| Formula | Symmetry | Case | Functional | Result | measured |
|---|---|---|---|---|---|
| Mo2N | R-3m, no. 166 | - | r2SCAN+D3(BJ) | density of electronic states g(E) within roughly 0.2 eV on either side of the Fermi level 0.535 states/eV per atom; average v_F 4.109 10⁵ m/s | - |
| rock-salt InP | - | - | revTPSS | density of electronic states g(E) within roughly 0.2 eV on either side of the Fermi level 0.517 states/eV per atom; average v_F 7.157 10⁵ m/s; relative energy vs. the wurtzite polymorph 142.7 meV per atom | - |
| TaRuIrCo | Pmmm, no. 47 | - | MS2 | density of electronic states g(E) within roughly 0.2 eV on either side of the Fermi level 0.741 states/eV per atom; average v_F 4.035 10⁵ m/s | - |
| LiMg2Ag | Fm-3m, no. 225 | +1.5% uniaxial strain parallel to [111] | PBE | density of electronic states g(E) within roughly 0.2 eV on either side of the Fermi level 0.347 states/eV per atom; average v_F 10.26 10⁵ m/s; total energy per atom referenced to zero strain 1.073 meV per atom; σ (uniaxial, tension positive) 1.308 GPa | - |
| La2RuCuSb4 | P-4m2, no. 115 | -0.5% biaxial strain parallel to (100) | PBE | density of electronic states g(E) within roughly 0.2 eV on either side of the Fermi level 0.729 states/eV per atom; spin polarization ratio near the Fermi energy 1.42 %; largest single-site spin moment (m_max) 0.220 μ_B; total energy per atom referenced to zero strain 0.404 meV per atom; direction-averaged in-plane stress σ_ip (positive for tension) -0.478 GPa | - |
| TiZrNTe2 | - | atomically thin sheet, -0.75% in-plane biaxial strain | PBEsol | density of electronic states g(E) within roughly 0.2 eV on either side of the Fermi level 0.377 states/eV per atom; total energy per atom referenced to zero strain 1.702 meV per atom; avg. in-plane σ_2D (tension > 0) -1.824 N/m | - |
| SnSi3CGe3 | Pm | +3% biaxial strain in the (001) plane, other dimensions held | SCAN | density of electronic states g(E) within roughly 0.2 eV on either side of the Fermi level 0.113 states/eV per atom | - |
| α-NiS | - | in the NiAs lattice | PBE | density of electronic states g(E) within roughly 0.2 eV on either side of the Fermi level 0.833 states/eV per atom; average v_F 3.195 10⁵ m/s; largest single-site spin moment (m_max) 0.000 μ_B; unscreened plasma energy averaged over polarisation directions 4.781 eV; ħω_p,ab 4.199 eV; intraband plasma frequency ω_p (E ∥ c) 5.771 eV | unstrained NiS (B8 (NiAs type), P63/mmc): ordered moment 1.5 μB (for Ni, at 0 K) |
| Mn3Co3Sn2 | P-4m2, no. 115 | - | PBE | density of electronic states g(E) within roughly 0.2 eV on either side of the Fermi level 0.963 states/eV per atom; spin polarization ratio near the Fermi energy -66.89 %; largest single-site spin moment (m_max) 3.114 μ_B | - |
| Nb2C | P-3m1, no. 164 | +1% biaxial strain parallel to (0001) | WC | density of electronic states g(E) within roughly 0.2 eV on either side of the Fermi level 0.507 states/eV per atom | - |
| SnPbGe2 | P-4m2 | +1.5% uniaxial strain along [100], other dimensions held | PBEsol | density of electronic states g(E) within roughly 0.2 eV on either side of the Fermi level 0.146 states/eV per atom | - |
| Fe2CoPd | P4/mmm | +3% shear strain between [100] and [001] | WC | density of electronic states g(E) within roughly 0.2 eV on either side of the Fermi level 0.969 states/eV per atom; average v_F 3.540 10⁵ m/s; spin polarization ratio near the Fermi energy -62.17 %; largest single-site spin moment (m_max) 2.732 μ_B | - |
| AgGaOS | R3m, no. 160 | - | PBE | density of electronic states g(E) within roughly 0.2 eV on either side of the Fermi level 0.109 states/eV per atom | - |
| ScNiO3 | P4mm, no. 99 | pressurized to 6 GPa | PBE+D2 | density of electronic states g(E) within roughly 0.2 eV on either side of the Fermi level 0.270 states/eV per atom | - |
| Hg2PI | P3m1, no. 156 | in the Cd2PI lattice | r2SCAN | density of electronic states g(E) within roughly 0.2 eV on either side of the Fermi level 0.036 states/eV per atom | - |
| RuMg | P4/mmm | - | WC | density of electronic states g(E) within roughly 0.2 eV on either side of the Fermi level 1.395 states/eV per atom; average v_F 3.667 10⁵ m/s | - |